4H-SiC (space group P63mc), +1% biaxial strain in the (0001) plane | revPBE | hole effective mass (harmonic mean over directions) 0.595 m_0 | strain-induced change in total energy 3.240 meV atom⁻¹ | mean in-plane stress (negative in compression) 5.432 GPa [experimental value: unstrained SiC (4H, P63mc): hole mass 1 m_e (300 K)]
Ca2TiSnO6 (space group P4/mmm) | PBE (remark: doubtful) | hole effective mass (harmonic mean over directions) 1.196 m_0
InGa4YN6 (indium gallium yttrium nitride) (space group P3m1), -1.5% biaxial strain in the (0001) plane | PBEsol | hole effective mass (harmonic mean over directions) 0.600 m_0 | strain-induced change in total energy 5.734 meV atom⁻¹ | mean in-plane stress (negative in compression) -4.735 GPa
Sn5MgO6 (tin magnesium oxide) (space group P4mm), at 2 GPa | PBE+D3(BJ) (remark: doubtful: the gap is so narrow that the bands may be inverted) | hole effective mass (harmonic mean over directions) 1.713 m_0
YAl2GaN4 (space group Cmmm) | RPBE | hole effective mass (harmonic mean over directions) 0.625 m_0
Ba3HfTi2O9 (space group Pmm2), +0.8% uniaxial strain along [010] | PBE (remark: doubtful) | hole effective mass (harmonic mean over directions) 1.325 m_0
Pb6SeTe5 (space group C2/m), +2.4% biaxial strain in the (100) plane, other dimensions held | PBEsol (remark: doubtful) | hole effective mass (harmonic mean over directions) 0.147 m_0
Cu3NbS4 (copper niobium sulfide) (space group P-43m), on the lattice of Cu3VS4 | r2SCAN | hole effective mass (harmonic mean over directions) 0.731 m_0
CaMgCd2Cl8 (calcium magnesium cadmium chloride) (space group P2/m), +2.25% shear strain between [010] and [100] | PBEsol+D3(BJ) (remark: doubtful) | hole effective mass (harmonic mean over directions) 1.559 m_0
In2SeS (space group R3m) | PBE+D3(BJ) | hole effective mass (harmonic mean over directions) 0.209 m_0 | shear modulus (VRH average) 15.96 GPa | Hill-averaged Young's modulus 40.30 GPa | elastic constant C11 69.53 GPa | elastic constant C12 22.40 GPa
Ba2ScTaO6 (barium scandium tantalum oxide) (space group Amm2), +1% uniaxial strain along [010] | PBEsol | hole effective mass (harmonic mean over directions) 1.604 m_0
β-NaFeO2-type InLiSe2 | PBEsol+D3 | hole effective mass (harmonic mean over directions) 0.587 m_0
RbLuTi2O6 (rubidium lutetium titanium oxide) (space group Amm2) | PBEsol+U | hole effective mass (harmonic mean over directions) 1.433 m_0
Ga2AlAs3 (gallium aluminum arsenide) (space group Imm2), +0.8% uniaxial strain along [010] | PBEsol | hole effective mass (harmonic mean over directions) 0.094 m_0
K2NaGaP2 (space group Ibam), +3% uniaxial strain along [010] | PBEsol (remark: doubtful) | hole effective mass (harmonic mean over directions) 0.477 m_0
Y2InGaO6 (yttrium indium gallium oxide) (space group P-6m2) | r2SCAN | hole effective mass (harmonic mean over directions) 1.228 m_0
ordered Mg0.75Cd0.25O (space group Cm), at 6 GPa | LDA | hole effective mass (harmonic mean over directions) 2.149 m_0
hexagonal YH3O3 (space group P63/m) | PBE | hole effective mass (harmonic mean over directions) 1.062 m_0
ZnGaAlO4 (zinc gallium aluminum oxide) (space group R3m), +1.12% shear strain between [11-20] and [1-100] | PBEsol (remark: doubtful) | hole effective mass (harmonic mean over directions) 1.280 m_0
Hf2ZrSiO8 (space group P2) | SCAN (remark: doubtful) | hole effective mass (harmonic mean over directions) 3.062 m_0
Al2Ga2SbPAs2 (space group Aem2) | r2SCAN | hole effective mass (harmonic mean over directions) 0.207 m_0 | energy difference ΔE with respect to the Fmm2 ordered configuration 9.679 meV atom⁻¹
In3AlN4 (space group Pm), +1.5% biaxial strain in the (100) plane | r²SCAN+D4 | hole effective mass (harmonic mean over directions) 0.273 m_0
Ga2Al3As5 (space group I-4m2) | AM05 | hole effective mass (harmonic mean over directions) 0.149 m_0
PbSe (lead selenide), free-standing 2D crystal | LDA | hole effective mass (harmonic mean over directions) 0.098 m_0